First-principles data

crystal	symmetry	system	method	change in cell volume [%]
N5 Nb3 V2	R-3m	at 6 GPa	PBEsol	-1.731